| Formula | Case | Theory | Total spin moment per cell [Bohr magnetons] | Largest local spin magnetic moment μ_spin [Bohr magnetons] |
|---|---|---|---|---|
| Suzuki phase Na₆MnCl₈ | neutral sodium vacancy (VNa), 30-atom simulation cell | r²SCAN | 9 | 4.008 |